DFT results

At the optB88-vdW+SOC level, Co8 Fe4 Ge1 Si3 (space group Pm$\bar{3}$m) shows a near-Fermi-level density of states (DOS, window half-width ≈ 0.4 eV) of 1.201 states/eV per atom, a largest local magnetic moment (spin contribution) of 2.676 μB and a maximum on-site orbital magnetic moment (absolute value) of 0.076 μB.
According to PBEsol, Ge1 O3 Sn2 (space group C2/c) has a near-Fermi-level density of states (DOS, window half-width ≈ 0.4 eV) of 0.192 states/eV per atom.
According to HSE06, Bi2 O8 Pd1 Pt1 (space group P2/m) has a near-Fermi-level density of states (DOS, window half-width ≈ 0.4 eV) of 0.220 states/eV per atom.
At the TM level, Au1 Ni9 Sn2 (space group P4/mmm) shows a near-Fermi-level density of states (DOS, window half-width ≈ 0.4 eV) of 1.071 states/eV per atom, a degree of spin polarisation around E$_F$ of -34.02 % and a largest local magnetic moment (spin contribution) of 0.531 μB.